Simulation summary

Calculations on a 2D sheet of CaS$_2$C$_2$O$_6$F$_6$ (R$\bar{3}$) (N = 2 layers) with optB86b-vdW yield an electron affinity of 1.53 eV.

Calculations on CoNi$_2$Cu$_2$ (P$\bar{3}$m1) with DFT (PBEsol) yield a polycrystalline transverse sound velocity of 3.046 km s⁻¹ and a Θ$_D$ (elastic) of 459.9 K.

Calculations on the (100) surface of TlCuBiCl6 (C2) (10.4 Å film) with r2SCAN+rVV10 yield a theoretical band gap E$_g$ of 0.63 eV.

With DFT (PBEsol), we obtain for the Mg$_{\mathrm{Cu}}$ defect in copper(I) hexafluoroantimonate (P$\bar{3}$1c) (sublattice concentration 1/6) a D(E) averaged from about 0.4 eV below to about 0.4 eV above E$_F$ of 0.195 states/eV per atom.